NiAgSn₂ (P2₁/m) / DFT-LDA (remark: doubtful: it includes the strain energy of another functional's geometry) / formation energy from the elements: -0.07 eV per atom
Ru₂CuAl₆ (C2/m), C2/m ordering / DFT (PBEsol) / formation energy from the elements: -0.25 eV per atom
BaRhIrSn₂ (I4̄m2) / DFT-LDA (remark: doubtful: it includes the strain energy of another functional's geometry) / formation energy from the elements: -0.47 eV per atom
TiNb₂Mo₄ (R3m) / hybrid DFT (HSE06) / formation energy from the elements: 0.32 eV per atom
Sc4FeZn3 (P4/mmm) / DFT (r2SCAN) / formation energy from the elements: -0.29 eV per atom
Sb₆MoO₁₂ (R3̄) / hybrid DFT (HSE06) / formation energy from the elements: -1.37 eV per atom
Hf₂ZrS₅Se (P3m1) / r²SCAN+D3(BJ) / formation energy from the elements: -1.83 eV per atom
Pb₃SnCd₂Te₆ (P3̄m1), P3̄m1 atomic arrangement with 17% mixed pairs / DFT (r2SCAN) / formation energy from the elements: -0.43 eV per atom
Hg₃Sn₂Se₂Te₃ (C2/m) / DFT (PBEsol) / formation energy from the elements: -0.19 eV per atom
HfTaRu₂O₈ (C2/m) / DFT (r2SCAN) / formation energy from the elements: -2.33 eV per atom
TaTi₅Fe₂ (P4̄m2) / hybrid DFT (HSE06) / formation energy from the elements: 0.40 eV per atom
Y3RuPb3Ge2 (P-62m) / hybrid DFT (HSE06) / formation energy from the elements: -0.53 eV per atom
Cu₈Ru (I4/mmm) / WC / formation energy from the elements: 0.14 eV per atom
Pt₄Rh₂NiAl₇ (C2/m) / hybrid DFT (HSE06) / formation energy from the elements: -1.12 eV per atom
Hg₂SnGeBi₃P (P1) / DFT (r2SCAN) / formation energy from the elements: 0.13 eV per atom
CdHg₃STe₃ (Amm2) / vdW-DF-cx / formation energy from the elements: -0.20 eV per atom
BaAg₂SnSe₃Te (P1) / DFT (r2SCAN) / formation energy from the elements: -0.81 eV per atom
Ce₂TiO₆ (P3̄m1) / MACE-MPA-0 (machine-learned potential) / formation energy from the elements: -3.33 eV per atom
YVNi4 (F-43m) / DFT (r2SCAN) (remark: not the ground state) / formation energy from the elements: -0.20 eV per atom
Ga₄Al₃N₃As₄ (Imm2) / DFT (r2SCAN) / formation energy from the elements: -0.43 eV per atom
Ti₂TaNbNi₂Si₁₀ (I4/mmm) / DFT (PBEsol) / formation energy from the elements: -0.34 eV per atom
BaPbSeTe (R3m) / DFT (PBEsol) / formation energy from the elements: -1.14 eV per atom
CuScOTe (P4/nmm) / DFT (PBEsol) / formation energy from the elements: -1.72 eV per atom
C₁₀H₁₂P₂O₄ (P1̄) / r²SCAN+D3(BJ) / formation energy from the elements: -0.29 eV per atom
ZrW₂S₄Se₂ (P3̄m1) / rev-vdW-DF2 / formation energy from the elements: -0.83 eV per atom
LiAlSnSe₄ (I4̄) / PET-MAD-S 1.6 (machine-learned potential) / formation energy from the elements: -0.89 eV per atom
CoNi₈CuSn₂ (P3m1) / vdW-DF-cx (remark: doubtful: it includes the strain energy of another functional's geometry) / formation energy from the elements: 0.03 eV per atom
Zr₂Si (P6₃/mmc) / DFT (r2SCAN) / formation energy from the elements: -0.64 eV per atom; vs measured: Zr2Si (I4/mcm): formation enthalpy -210 kJ/mol, or -0.724 eV/atom (298 K)
Ag₄SeF₂ (I4/mmm) / r²SCAN+D3(BJ) / formation energy from the elements: -0.56 eV per atom
Ge₃ZnS₄ (R3̄m) / PET-MAD-S 1.6 (machine-learned potential) / formation energy from the elements: -0.30 eV per atom
NiCuAl₄ (C2/m) / DFT (r2SCAN) / formation energy from the elements: -0.21 eV per atom
V₄Pd₅Pt₃ (C2) / SOGGA / formation energy from the elements: -0.43 eV per atom